Simulation summary

At the TASK level, RbBaHgAs [F-43m] shows a theoretical band gap of 1.5 eV.
At the hybrid DFT (HSE06) level, AgCuIn2SeS3 [P1] shows a theoretical band gap of 1.2 eV.
At the SCAN level, Pb2Sn4Se5Te [P3m1] shows a theoretical band gap of 0.3 eV.
According to hybrid DFT (HSE06), Al6N4PAs [P3m1] has a theoretical band gap of 0.0 eV.